(10-10)-oriented hexagonal close-packed Ni surface, 6.4 Å film
functional: r2SCAN+rVV10
magnetic moment: 0.75 μB/atom

CoPt, slab cut parallel to the (11-20) plane, about 8 Å thick ({110} on the underlying cubic axes), with Fe for the outermost Co
functional: optB88-vdW
magnetic moment: 1.29 μB/atom

tetragonal FePt4Co2Ni (P-4m2)
functional: WC
magnetic moment: 1.04 μB/atom

ZnO, (110) film, about 9 Å thick, with Ni for the outermost Zn
functional: DFT (LDA)
magnetic moment: 0.33 μB/atom

Co2Pd, (110) film, about 7 Å thick ({100} on the underlying cubic axes)
functional: rVV10
magnetic moment: 1.29 μB/atom

EuS (Fm-3m), (001) surface, 11.4 Å film
functional: DFT (PBEsol)
magnetic moment: 3.47 μB/atom

monoclinic HfNbZrTiO8 (Pm)
functional: DFT (r2SCAN)
magnetic moment: 0.08 μB/atom

(100)-oriented monoclinic NiCu surface (C2/m), 8.1 Å film
functional: DFT (PBEsol)
magnetic moment: 0.15 μB/atom

(111)-oriented L12 FePd3 surface, 6.7 Å film
functional: LDA (VWN)
magnetic moment: 1.03 μB/atom

AsPV2O8 (Amm2)
functional: LDA+U
magnetic moment: 0.33 μB/atom

(11-20)-oriented rhombohedral CoCu surface (R-3m), 7.5 Å film
functional: DFT (PBEsol)
magnetic moment: 0.86 μB/atom

TaCo3 (R-3m), (0001) surface, 4.1 Å film
functional: DFT (PBEsol)
magnetic moment: 0.68 μB/atom

MnZn (Pm-3m), (110) surface, 10.4 Å film
functional: DFT (PBE)
magnetic moment: 1.56 μB/atom

A15 V3Ga
functional: DFT (r2SCAN)
remark: doubtful
magnetic moment: 0.41 μB/atom

L12 Ni3Mn (Pm-3m)
functional: DFT (PBEsol)
magnetic moment: 1.16 μB/atom
expt.: saturation moment per atom = 1.1 μB (Cu3Au type, 0 K, ordered state)

LiGdSe2 (R-3m), (11-20) surface, 6.1 Å film
functional: DFT (PBEsol)
magnetic moment: 1.75 μB/atom